Computed values

We ran HISS on Pb₇Si₃ (space group #160) and found that its volume is 33.7 Å³ per atom.